At the MACE-MPA-0 (machine-learned potential) level, triclinic ZrTi2Nb3Ni9 (P1) shows a Ti2Nb4Ni9–Zr4Ti2Ni9 mixing energy (Cm endmembers as reference) of 0.249 meV/atom. According to MACE-MPA-0 (machine-learned potential), monoclinic Zr3Ti2NbNi9 (Cm) has a Ti2Nb4Ni9–Zr4Ti2Ni9 mixing energy (Cm endmembers as reference) of 4.364 meV/atom.